According to r²SCAN+rVV10, the reaction Mo(C6H6)2 → C12H11Mo* + H* (by C-H scission) at a full inhibitor layer of aniline (bound by aniline → C6H6N* + ½ H2; 2.7 per nm²), less one molecule per cell, on bare W(110) (1.48 nm² cell) (remark: a spectator ligand has slipped on or left its metal; an unconfirmed saddle; other bonds change too) has a Bader charge of the reacting W atom at the transition state of 0.34 e, a Bader charge of the reacting C atom at the transition state of -0.54 e and a Bader charge of the reacting H atom at the transition state of -0.19 e.